formula	theory	remark	valence offset (film less substrate) [eV]	conduction offset (film less substrate) [eV]
film of rhombohedral B6O (0001) on rhombohedral Al2O3 (01-12)	r2SCAN+rVV10 with HSE06 band edges	-	3.28	-2.12
film of tetragonal LaSF (001) on cubic AlP (110)	r2SCAN+rVV10 with HSE06 band edges	-	-0.879	-0.791
film of orthorhombic MgGeN2 (100) on tetragonal MgH2 (101)	r2SCAN+rVV10 with HSE06 band edges	-	0.752	0.0379
film of cubic CaF2 (111) on cubic GaAs (111)A, fit 3	r2SCAN+rVV10 with HSE06 band edges	-	-5.90	2.29
film of monoclinic HfSe3 (001) on cubic ZnS (100), fit 2	r2SCAN+rVV10 with HSE06 band edges	-	0.140	-2.44
film of cubic GaSb (110) on cubic BaZrO3 (110)	r2SCAN+rVV10 with HSE06 band edges	-	4.13	0.0621
film of cubic Rb2Te (111) on trigonal SrZn2P2 (0001), fit 2	r2SCAN+rVV10 with HSE06 band edges	-	-0.848	0.227
film of rhombohedral SrCN2 (01-12) on orthorhombic AlGaN2 (100) [wurtzite (11-20)]	r2SCAN+rVV10 with HSE06 band edges	-	-0.0369	-0.0176
Pnnm CaCl2(010) on Fm-3m BaO(100)	r2SCAN+rVV10 with HSE06 band edges	-	-4.69	-0.868
P63/mmc MoTe2(0001) on F-43m BN(110)	r2SCAN+rVV10 with HSE06 band edges	-	2.76	-1.82
film of cubic Rb2S (111) on cubic Ge (111), fit 3	r2SCAN+rVV10 with HSE06 band edges	-	-0.555	1.73
P2/c YTaO4(001) on P21/c TaON(100), fit 2	r2SCAN+rVV10 with HSE06 band edges	-	-1.87	0.689
P-3m1 Ho2O2Se(0001) on P-3m1 CaMg2As2(0001)	r2SCAN+rVV10 with HSE06 band edges	4f levels left out	-1.20	-0.0808
film of hexagonal AgCoO2 (10-12) on trigonal Te (10-10)	r2SCAN+rVV10 with HSE06 band edges	-	-1.44	0.939
film of cubic OsSi (100) on trigonal SiO2 (10-11), fit 4	r2SCAN+rVV10 with HSE06 band edges	-	4.10	-2.97
film of cubic RbBr (100) on cubic PbSe (100)	r2SCAN+rVV10 with HSE06 band edges	-	-2.35	2.70
film of cubic ZrO2 (110) on cubic C (110)	r2SCAN+rVV10 with HSE06 band edges	-	-3.09	-3.40
film of orthorhombic Ca2Ge (001) on cubic GaAs (111)B	r2SCAN+rVV10 with HSE06 band edges	-	0.514	-0.0975
film of trigonal Sm2O2Se (01-11) on cubic Cu3VSe4 (100)	r2SCAN+rVV10 with HSE06 band edges	4f levels left out	-0.130	1.15
Pnma BaCu2S2(001) on P-4m2 AlInAs2(100) [zincblende (110)]	r2SCAN+rVV10 with HSE06 band edges	-	0.288	0.922
film of cubic SrSe (100) on orthorhombic Ba2ZnBi2 (010)	r2SCAN+rVV10 with HSE06 band edges	-	-2.58	0.328
film of cubic Si (100) on tetragonal InGaP2 (112) [zincblende (110)], fit 3	r2SCAN+rVV10 with HSE06 band edges	-	0.430	-0.235
film of hexagonal LiO (11-20) on cubic Cu3VSe4 (110)	r2SCAN+rVV10 with HSE06 band edges	-	-2.12	0.549
film of cubic Sc2O3 (110) on cubic AlP (110)	r2SCAN+rVV10 with HSE06 band edges	-	-2.21	1.21
film of cubic NbRuSb (100) on cubic Si (100), fit 2	r2SCAN+rVV10 with HSE06 band edges	-	-0.231	-0.354
film of cubic SrMnO3 (111) on orthorhombic PtF4 (010)	r2SCAN+rVV10 with HSE06 band edges	-	0.224	-1.13
film of cubic BP (110) on orthorhombic CaTiO3 (001)	r2SCAN+rVV10 with HSE06 band edges	-	3.49	1.51
film of tetragonal CsN3 (100) on cubic Si (111)	r2SCAN+rVV10 with HSE06 band edges	-	-4.21	0.0815
Fd-3m Si(100) on Pnma YScO3(001), fit 2	r2SCAN+rVV10 with HSE06 band edges	-	3.57	-1.61
R-3m CuCrO2(1-102) on P4/nmm SrHCl(001)	r2SCAN+rVV10 with HSE06 band edges	-	1.26	-0.522
Cmce LaOS(201) on I-42m Cu2CdSiTe4(001)	r2SCAN+rVV10 with HSE06 band edges	-	-0.402	0.972
film of tetragonal Rb2HgO2 (001) on tetragonal BaTiO3 (100)	r2SCAN+rVV10 with HSE06 band edges	-	-0.871	-0.762